Computed values

formula; case; theory; remark; result
Hf(NH)Br2*-to-Hf(HBr)NBr* step over the Hf/N-terminated HfN(100) facet; -; rev-vdW-DF2; "this method puts whole depositions too far uphill; the program warned about an electronic state"; reaction energy with each species adsorbed separately 2.93 eV
a free-standing (-111) film of 5 cation layers cut from monoclinic (P21/c) Hf0.5Zr0.5O2; Hf and Zr in alternate planes, with 1 × (O replaced by 2 F) on each face per 44 Å² cell; r2SCAN on r2SCAN+rVV10 geometries; not checked against measurements; "surface energy per unit area (mean of both faces, relative to the crystal and free HF and H2O at 0 K) 0.30 J m-2; energy with respect to the bulk monoclinic (P21/c) phase and isolated HF and H2O molecules at 0 K 82.6 meV per cation; reaction energy ΔE_r of the pristine film with HF, releasing H2O, per O replaced by 2 F (negative if favourable) -2.457 eV; absolute vacuum-level difference between the two surfaces 0.08 eV"
Ge (germanium); substitutional Na atom (Na_Ge); r2SCAN with HSE06 band edges; "a further charge may be stable; a charge may not be stable; this method missed its lab check"; "maximum stable charge state -1 e; lowest charge state that is stable -3 e"
reaction Ir(C2H4)2Cp(g) + Al(CH3)3(g) → IrAl(s) + CpH(g) + 2 C2H4(g) + 2/3 C2H2(g) + 5/3 CH4(g); -; ωB97M(2) with measured sublimation enthalpies and rev-vdW-DF2's formation energy of the solid; the same calculation in ωB97M-V missed its lab check; ΔH_rxn(298 K) 0.03 eV